Calculated properties

1. Cu₂NbZr₃ [P4/mmm], neutral Nb monovacancy (V(Nb)), 24-atom supercell, referenced to the pure elements: PBEsol formation energy 1.45 eV
2. ytterbium(III) fluoride, (010)-cut slab, thickness t ≈ 10 Å: PBEsol (remark: 4f levels left out) electron affinity χ 2.34 eV
3. Fe₃Ga₂ [R3̄m]: r2SCAN calculated electronic band gap 0.00 eV
4. Ca₃Zn [Pnma]: HSE06 calculated electronic band gap 0.00 eV
5. CaMg₂O₄Zn [Pmm2]: PBEsol mean atomic volume 10.5 Å3/atom
6. cupric molybdate-III [P1̄], Cl replacing O (Cl(O)) (next to 1 Cu and 2 Mo), dopant: Cl, 6.25%: r2SCAN (remark: not the ground state) total magnetic moment per cell 3 μB, highest spin magnetic moment among all atomic sites 0.608 μB
7. MoTaW₂ [Fm3̄m]: PBEsol+DMFT highest long-lived on-site d-electron moment in the paramagnetic (PM) phase 0.056 μB, largest instantaneous d-electron local moment 1.731 μB, quasiparticle mass enhancement 1.019
8. O₆RuSr₂Ti [Fm3̄m], vanadium replacing Ru, 1-in-4 replacement: PBEsol ΔE_sub -4.96 eV